Calculated properties

| formula | space group | system | theory | remark | quadrupole coupling eQVzz/h of ¹⁷O [MHz] | net spin on the atom (in its Voronoi cell) [electrons] |
|---|---|---|---|---|---|---|
| sapphire (aluminum oxide) | - | pair made of a Mg-on-Al substitution and an Y-on-Al substitution, charge +2, spin 3/2, about C1 symmetry, nucleus: O with 3 Al at 1.87 to 2.02 Å, 4.75 Å from the atom with the most spin | r2SCAN on HSE06 geometries | - | -9.33 | 0.567 |
| baddeleyite-type hafnia | - | pair made of a Nb-on-Hf substitution and an interstitial N atom, charge +1, spin 1/2, about C1 symmetry, nucleus: O with 4 Hf at 2.13 to 2.29 Å, 2.79 Å from the atom with the most spin | r2SCAN on HSE06 geometries | this charge is never the stable one | -0.78 | 0.013 |
| HfZrO4 | Pc | Ga on Hf's site next to La on Hf's site, polar orthorhombic phase, Hf and Zr in alternate (001) planes, charge -1, spin 1/2, about C1 symmetry, nucleus: O with 1 O at 2.09 Å, 1 Hf at 2.13 Å and 2 Zr at 2.15 to 2.24 Å, with the most spin | r2SCAN on HSE06 geometries | this charge is never the stable one | -7.81 | 0.492 |
| hafnon (hafnium silicate) | - | pair made of an Al-on-Si substitution and a N-on-O substitution, charge +3, spin 1/2, about C1 symmetry, nucleus: O with 1 N at 1.16 Å and 2 Hf at 2.41 to 2.64 Å, 1.16 Å from the atom with the most spin | r2SCAN on HSE06 geometries | - | 7.52 | 0.232 |
| monoclinic zirconium dioxide | - | pair made of a N-on-O substitution and a Sc-on-Zr substitution, charge -1, spin 1/2, on the O site with 4 Zr at a mean 2.21 Å, about C1 symmetry, nucleus: O with 2 Zr at 2.05 to 2.13 Å and 1 Sc at 2.07 Å, 2.64 Å from the atom with the most spin | r2SCAN on HSE06 geometries | this charge is never the stable one | 0.77 | 0.045 |
| α-quartz silica | P3₂21 | Ag-on-Si substitution, charge +1, spin 1, about C1 symmetry, nucleus: O with 1 Si at 1.63 Å and 1 Ag at 1.89 Å, 2.88 Å from the atom with the most spin | r2SCAN on HSE06 geometries | a lower, rearranged state exists; may be spin-contaminated | -8.18 | -0.089 |
| beta-gallium(III) oxide | C2/m | pair made of a Ca-on-Ga substitution and an In-on-Ga substitution, charge 0, spin 1/2, on the Ga site with 6 O at a mean 2.00 Å and the Ga site with 6 O at a mean 2.00 Å, about C1 symmetry, nucleus: O with 3 Ga at 1.86 to 1.95 Å, 2.76 Å from the atom with the most spin | r2SCAN on HSE06 geometries | - | 6.13 | 0.058 |